Cr$_{3}$FeS$_{6}$ (space group R-3) by PBE → density 4.21 g/cm³, energy above competing phases 42 meV/atom, cohesive energy 4.20 eV/atom
LuYH3 (space group Fd-3m) by r2SCAN → density 6.69 g/cm³, energy above competing phases 37 meV/atom, cohesive energy 3.76 eV/atom, states at Fermi level 0.34 per eV per atom
CoVB (space group Cmcm) by r2SCAN → density 6.91 g/cm³, cohesive energy 5.73 eV/atom, states at Fermi level 0.624 per eV per atom
4H-germanium (space group P6$_{3}$/mmc) by r2SCAN → density 5.29 g/cm³, energy above competing phases 8 meV/atom, cohesive energy 3.87 eV/atom; vs lab value: Ge (Fd-3m): cohesive energy 4.07 eV per atom (sublimation energy); Ge (diamond, Fd-3m): density 5.36 g/cm³ (293 K)
AuRb$_{2}$As (space group Cmcm) by PBE → density 5.32 g/cm³, energy above competing phases -44 meV/atom, cohesive energy 2.38 eV/atom
VO (space group P63/mmc) by r2SCAN+U → density 5.57 g/cm³, energy above competing phases 34 meV/atom; vs lab value: VO (Fm-3m): density 5.76 g/cm³ (288 to 298 K)
Zn$_{5}$V$_{4}$ (space group I4/mmm) by PBE → density 6.99 g/cm³, energy above competing phases -14 meV/atom, cohesive energy 3.06 eV/atom, states at Fermi level 0.79 per eV per atom
Ca$_{3}$V$_{2}$O$_{8}$ (tricalcium divanadate) (space group C2/m) by r2SCAN → density 3.47 g/cm³, energy above competing phases 0 meV/atom, cohesive energy 6.02 eV/atom; vs lab value: Ca3V2O8 (II, trigonal, R3c): density 3.172 g/cm³
NaCu(CN)2 (space group P3m1) by r2SCAN → density 2.81 g/cm³, energy above competing phases 275 meV/atom, cohesive energy 4.93 eV/atom
RuNaO$_{3}$ (space group R-3) by r2SCAN → density 4.66 g/cm³, energy above competing phases -23 meV/atom, cohesive energy 4.59 eV/atom
VCuF$_{8}$ (space group P2/c) by r2SCAN+U → density 3.52 g/cm³, energy above competing phases 20 meV/atom
VMnNiO$_{5}$ (space group C2/c) by r2SCAN+U → density 4.30 g/cm³